Calculated properties

## quartz (SiO₂) in P3₂21, trigonal, Ge atom occupying a Si lattice site adjacent to a Mg atom occupying a Si lattice site, most stable geometry for each charge state
DD-r2SCAN results
remark: not checked against measurements
transition level above valence band (-1/-2): 4.88 eV
pressure coefficient of the transition level's height above the valence band (-1/-2): -5 meV/GPa
pressure coefficient of the transition level's depth below the conduction band (-1/-2): 134 meV/GPa

## cubic SrTiO3 in Pm-3m, Pd on Sr's site
HSE06 results
remark: less sure for a partly filled d or f shell; a charge may not be stable; the host's gap is unsure
transition level above valence band (+2/+1): 0.94 eV
transition level below conduction band (+2/+1): 2.39 eV
transition level above valence band (+1/0): 1.11 eV
transition level below conduction band (+1/0): 2.22 eV

## OH₂ substituting for S in freestanding monolayer 2H-MoS₂
dielectric-dependent range-separated hybrid r2SCAN results
remark: the same atoms are lower as another defect; such values missed their lab check
transition level above valence band (+2/+1): 0.73 eV
transition level below conduction band (+2/+1): 2.03 eV
transition level relative to the vacuum level (+2/+1): -5.93 eV
transition level above valence band (+1/0): 1.00 eV
transition level below conduction band (+1/0): 1.76 eV
transition level relative to the vacuum level (+1/0): -5.66 eV

## rhombohedral LaAlO₃, interstitial Si
r2SCAN with HSE06 band edges results
remark: r2SCAN misplaces the host's 4f levels; a lower state may be missing; the host's gap may be too narrow
transition level above valence band (+2/+1): 4.13 eV
transition level below conduction band (+2/+1): 1.19 eV
transition level above valence band (+1/0): 4.49 eV
transition level below conduction band (+1/0): 0.83 eV

## rhombohedral BaTiO₃ in R3m, rhombohedral, Si atom occupying a Ba lattice site
HSE06 results
remark: a charge may not be stable; the host's gap is unsure
transition level above valence band (+2/0): 3.39 eV
transition level below conduction band (+2/0): 0.77 eV
transition level above valence band (0/-1): 3.48 eV
transition level below conduction band (0/-1): 0.68 eV

## wurtzite ZnO in P6₃mc, hexagonal, Au atom occupying a Zn lattice site, total magnetization (μB): 0 for q = +1, 1 for q = 0
DD-r2SCAN results
transition level above valence band (+1/0): 1.33 eV
transition level below conduction band (+1/0): 2.02 eV

## zinc blende CdTe, Ru atom occupying a Cd lattice site
HSE06 results
remark: spin-orbit coupling matters here, and is left out; less sure for a partly filled d or f shell; a charge may not be stable
transition level above valence band (+2/+1): 0.15 eV
transition level below conduction band (+2/+1): 1.42 eV

## extra lead atom in CH₂-bridged organosilicate glass (SiCOH) with a CH₂ bridge fraction of 0.25, mean of per-cell minimum-energy sites
DD-PBE0 on r2SCAN geometries results
remark: not checked against measurements; the glass is a bond-switching model
transition level above valence band (+2/+1): 3.34 eV
transition level above valence band (+1/0): 4.53 eV

## quartz-type GeO₂, Y atom occupying a Ge lattice site, total magnetization (μB): 1 for q = 0, 0 for q = -1
r2SCAN results
remark: the same atoms are lower as another defect; this method missed its lab check
transition level above valence band (0/-1): 0.98 eV
transition level below conduction band (0/-1): 3.24 eV

## rhombohedral Sb₂Te₃ in R3̄m, rhombohedral, Ag atom occupying a Sb lattice site
r2SCAN+rVV10 with HSE06 band edges + a hydrogenic model with r2SCAN's band mass results
remark: an unsure finite-size correction; spin-orbit coupling matters here, and is left out; less sure for a partly filled d or f shell; this method missed its lab check
transition level above valence band (0/-1): 0.00 eV
transition level below conduction band (0/-1): 0.43 eV
transition level above valence band (-1/-2): 0.00 eV
transition level below conduction band (-1/-2): 0.43 eV

## ordered Ga₀.₂₅Al₀.₇₅P in P4̄3m, cubic, interstitial Ta, chemically ordered alloy
HSE06 results
remark: a lower state may be missing; spin-orbit coupling matters here, and is left out; less sure for a partly filled d or f shell; a charge may not be stable; this method missed its lab check
transition level above valence band (0/-1): 2.31 eV
transition level below conduction band (0/-1): 0.00 eV

## sphalerite (ZnS), interstitial Ar
HSE06 results
remark: the carriers may be the host's own; a lower state may be missing; the host's gap may be too narrow; this method missed its lab check
transition level above valence band (+2/0): 1.15 eV
transition level below conduction band (+2/0): 2.23 eV

## baddeleyite-type HfO₂, hafnium–oxygen divacancy, O sublattice position coordinated by 3 Hf atoms, mean separation 2.08 Å, total spin magnetization 0 μB (charge state -2), 1 μB (charge state -3), metastable state of the -2 defect
r2SCAN results
remark: this method missed its lab check
transition level above valence band (-2/-3): 4.14 eV
transition level below conduction band (-2/-3): 0.44 eV

## 3C-SiC in F4̄3m, cubic, Sc atom occupying a Si lattice site, total magnetization (μB): 1 for q = 0, 0 for q = -1
r2SCAN results
remark: this method missed its lab check
transition level above valence band (0/-1): 0.29 eV
transition level below conduction band (0/-1): 1.44 eV
experiment: SiC (6H, P63mc): defect level above the valence band = 0.24 eV (for Sc, acceptor, first of two levels, thermal ionisation energy), defect level above the valence band = 0.24 eV (for Sc, acceptor)

## Si₂N₂O in Cmc2₁, orthorhombic, Ge atom occupying a Si lattice site, total magnetization (μB): 1 for q = -1, 0 for q = -2
HISS results
remark: one charge is never the lowest (negative U); it has rearranged away from the named sites; the same atoms are lower as another defect; this method missed its lab check
transition level above valence band (-1/-2): 5.56 eV
transition level below conduction band (-1/-2): 1.87 eV

## monoclinic ZrO₂, As atom occupying a Zr lattice site, total magnetization (μB): 1 for q = -2, 0 for q = -3
DD-r2SCAN results
remark: one charge is never the lowest (negative U); the same atoms are lower as another defect
transition level above valence band (-2/-3): 5.33 eV
transition level below conduction band (-2/-3): 0.68 eV

## normal spinel MgAl₂O₄, Zr atom occupying a Mg lattice site
G0W0@r2SCAN + r2SCAN relaxation energies results
remark: less sure for a partly filled d or f shell; the host's gap may be too narrow; not converged with the cell's size; not checked against measurements
transition level above valence band (+2/+1): 6.01 eV

## β-Ga₂O₃, Ca atom occupying a Ga lattice site adjacent to an O vacancy, Ga site with 6 O neighbours at a mean 2.00 Å and O site with 3 Ga neighbours at a mean 1.87 Å, magnetic moment 1 μ_B at q = 0 and 0 μ_B at q = -1, metastable configuration at q = 0
DD-r2SCAN results
remark: one charge is never the lowest (negative U)
transition level above valence band (0/-1): 3.02 eV
transition level below conduction band (0/-1): 2.52 eV

## interstitial Rh atom in amorphous hydrogenated silicon carbonitride, a-SiCN:H, containing 21 at.% H, mean of per-cell minimum-energy sites
DD-PBE0 on r2SCAN geometries results
remark: not checked against measurements; the glass is a bond-switching model; the guest binds to a flaw of the glass in some cells
transition level above valence band (+3/+1): 0.97 eV
transition level above valence band (+1/-1): 1.66 eV

## zircon-type HfSiO₄, Si on the Hf site, total magnetization (μB): 0 for q = 0, 1 for q = -1
HISS results
remark: this method missed its lab check
transition level above valence band (0/-1): 5.85 eV
transition level below conduction band (0/-1): 2.36 eV

## ordered AlSb₀.₅As₀.₅ in P4̄m2, tetragonal, Sn atom occupying a Sb lattice site, chemically ordered alloy
G0W0@r2SCAN + r2SCAN+rVV10 relaxation energies results
remark: not converged with the cell's size; spin-orbit coupling matters here, and is left out; not checked against measurements
transition level above valence band (+1/0): 0.19 eV

## c-BN, interstitial Au
r2SCAN with HSE06 band edges results
remark: a lower state may be missing; not converged with the cell's size; spin-orbit coupling matters here, and is left out; less sure for a partly filled d or f shell; the host's gap may be too narrow; the guest may have taken a host atom's site
transition level above valence band (+1/-1): 3.08 eV
transition level below conduction band (+1/-1): 2.71 eV

## an extra Zn atom in amorphous HfO2, mean over cells' lowest sites
r2SCAN results
remark: not checked against measurements; a learned potential made the glass; charge or spin leaves the guest in some cells; a charge between them is left out, as it didn't stay on the guest
transition level above valence band (+2/0): 3.26 eV

## ordered Ga₀.₇₅Al₀.₂₅P in P4̄3m, cubic, Rh atom occupying an Al lattice site, chemically ordered alloy
DD-RSH-CAM results
remark: less sure for a partly filled d or f shell; a charge may not be stable
transition level above valence band (-1/-2): 2.16 eV
transition level below conduction band (-1/-2): 0.21 eV

## A-type La₂O₃, C atom occupying a La lattice site, total magnetization (μB): 1 for q = +2, 0 for q = +1
HSE06 results
remark: the same atoms are lower as another defect; the host itself traps this carrier about as well
transition level above valence band (+2/+1): 0.64 eV
transition level below conduction band (+2/+1): 4.60 eV

## bixbyite In₂O₃ in Ia3̄, cubic, Mg atom occupying an In lattice site adjacent to an In vacancy, most stable geometry for each charge state
r2SCAN results
remark: not checked against measurements
transition level above valence band (0/-1): 0.85 eV
pressure coefficient of the transition level's height above the valence band (0/-1): -11 meV/GPa
pressure coefficient of the transition level's depth below the conduction band (0/-1): 45 meV/GPa

## B-Nb2O5 in C2/c, interstitial Ni
r2SCAN with HSE06 band edges results
remark: a lower state may be missing; less sure for a partly filled d or f shell; a charge may not be stable; the host's gap is unsure
transition level above valence band (+1/0): 3.77 eV
transition level below conduction band (+1/0): 0.29 eV

## Ni_ad on free-standing 1L 2H-WSe₂ at ε_biax = −2%
rev-vdW-DF2 results
remark: such values missed their lab check
transition level above valence band (+1/0): -0.28 eV
transition level below conduction band (+1/0): 1.83 eV
transition level relative to the vacuum level (+1/0): -5.52 eV

## diamond cubic Si in Fd-3m, Au on Si's site next to interstitial Mn, in its lowest form at each charge
HSE06 results
transition level above valence band (0/-1): 0.82 eV
pressure coefficient of the transition level's height above the valence band (0/-1): 3 meV/GPa
pressure coefficient of the transition level's depth below the conduction band (0/-1): -21 meV/GPa

## alpha-Al₂O₃ in R3̄c, rhombohedral, Zn atom occupying an Al lattice site, total magnetization (μB): 1 for q = 0, 0 for q = -1
HSE06 results
transition level above valence band (0/-1): 1.02 eV
transition level below conduction band (0/-1): 7.10 eV

## ordered Mg₀.₅Zn₀.₅O in Pmc2₁, orthorhombic, Sc atom occupying a Zn lattice site, chemically ordered alloy
r2SCAN with HSE06 band edges + a hydrogenic model with r2SCAN's band mass results
remark: less sure for a partly filled d or f shell; the host's gap may be too narrow; this method missed its lab check
transition level above valence band (+1/0): 3.78 eV
transition level below conduction band (+1/0): 0.08 eV

## C-type Y₂O₃, Si atom occupying an Y lattice site adjacent to interstitial O, most stable geometry for each charge state
r2SCAN results
remark: the pair may not be bound; not checked against measurements
transition level above valence band (-1/-3): 4.47 eV
pressure coefficient of the transition level's height above the valence band (-1/-3): 20 meV/GPa
pressure coefficient of the transition level's depth below the conduction band (-1/-3): 7 meV/GPa